| crystal | space group | theory | remark | result |
|---|---|---|---|---|
| NiCu$_{3}$ | P2/m, no. 10 | r2SCAN meta-GGA | elastically unstable | elastic constant (C46) -63.2 GPa |
| YCuHfS$_{4}$ | Imma, no. 74 | r2SCAN meta-GGA | - | elastic constant (C44) 40.9 GPa; elastic constant (C55) 44.6 GPa; elastic constant (C66) 28.0 GPa |
| IrPSeS$_{3}$ | C2/m, no. 12 | r2SCAN+rVV10 | - | elastic constant (C11) 135 GPa; elastic constant (C12) 57.0 GPa; elastic constant (C13) 11.6 GPa; elastic constant (C22) 135 GPa; elastic constant (C23) 14.8 GPa; elastic constant (C33) 31.4 GPa |
| C$_{18}$H$_{12}$N$_{2}$O$_{4}$Zn | P$\bar{1}$, no. 2 | r2SCAN+rVV10 | - | elastic constant (C44) 6.4 GPa; elastic constant (C55) 19.4 GPa; elastic constant (C66) 5.9 GPa; elastic constant (C14) 1.8 GPa; elastic constant (C15) -9.7 GPa; elastic constant (C16) 1.4 GPa |
| Sc4Sb3As | Cmmm | r2SCAN meta-GGA | - | elastic constant (C44) 33.0 GPa; elastic constant (C55) 70.0 GPa; elastic constant (C66) 32.6 GPa |
| Rb$_{3}$CrF$_{7}$ | P4/mbm, no. 127 | r2SCAN+U | - | elastic constant (C11) 34.9 GPa; elastic constant (C12) 26.8 GPa; elastic constant (C13) 22.6 GPa; elastic constant (C33) 60.7 GPa; elastic constant (C44) 21.9 GPa; elastic constant (C66) 20.1 GPa |
| La$_{8}$CoNi$_{2}$Rh | P2/m, no. 10 | r2SCAN meta-GGA | elastically unstable | elastic constant (C44) -1.2 GPa; elastic constant (C55) 13.1 GPa; elastic constant (C66) 21.5 GPa; elastic constant (C15) -3.0 GPa; elastic constant (C25) 0.7 GPa; elastic constant (C35) 1.2 GPa |
| C$_{6}$H$_{12}$N$_{6}$O$_{10}$Zn | P$\bar{1}$, no. 2 | r2SCAN+rVV10 | - | elastic constant (C44) 18.9 GPa; elastic constant (C55) 21.1 GPa; elastic constant (C66) 12.0 GPa; elastic constant (C14) -1.3 GPa; elastic constant (C15) 9.1 GPa; elastic constant (C16) -1.3 GPa |
| Fe$_{2}$Co$_{2}$Al$_{7}$ | C2/m, no. 12 | r2SCAN meta-GGA | - | elastic constant (C44) 98.3 GPa; elastic constant (C55) 105 GPa; elastic constant (C66) 112 GPa; elastic constant (C15) -5.5 GPa; elastic constant (C25) 8.7 GPa; elastic constant (C35) -8.7 GPa |
| Rb$_{2}$Sn$_{2}$O$_{3}$ | R$\bar{3}$m, no. 166 | r2SCAN meta-GGA | - | elastic constant (C11) 90.4 GPa; elastic constant (C12) 23.8 GPa; elastic constant (C13) 5.1 GPa; elastic constant (C33) 42.4 GPa; elastic constant (C44) 13.9 GPa; elastic constant (C14) 0.7 GPa |
| PtV$_{2}$S$_{6}$ | C2/m, no. 12 | r2SCAN+rVV10 | - | elastic constant (C11) 49.9 GPa; elastic constant (C12) 12.2 GPa; elastic constant (C13) 20.9 GPa; elastic constant (C22) 166 GPa; elastic constant (C23) 43.9 GPa; elastic constant (C33) 185 GPa |
| YBi$_{2}$RuO$_{8}$ | Cmmm, no. 65 | r2SCAN meta-GGA | - | elastic constant (C11) 278 GPa; elastic constant (C12) -3.5 GPa; elastic constant (C13) 93.7 GPa; elastic constant (C22) 305 GPa; elastic constant (C23) 129 GPa; elastic constant (C33) 296 GPa |
| YScCu$_{2}$Ge$_{2}$ | P$\bar{3}$m1, no. 164 | r2SCAN meta-GGA | - | elastic constant (C11) 223 GPa; elastic constant (C12) 70.8 GPa; elastic constant (C13) 64.1 GPa; elastic constant (C33) 115 GPa; elastic constant (C44) 65.3 GPa; elastic constant (C14) 11.5 GPa |
| TiS$_{3}$ | Cmcm, no. 63 | r2SCAN+rVV10 | elastically unstable | elastic constant (C44) 19.0 GPa; elastic constant (C55) 31.4 GPa; elastic constant (C66) -10.4 GPa |
| ZnGaON | P3m1 | r2SCAN meta-GGA | - | elastic constant (C11) 267 GPa; elastic constant (C12) 133 GPa; elastic constant (C13) 97.0 GPa; elastic constant (C33) 234 GPa; elastic constant (C44) 59.0 GPa; elastic constant (C14) -1.1 GPa |
| C6H4Br2S | P21/c | r2SCAN+rVV10 | - | elastic constant (C46) -1.8 GPa |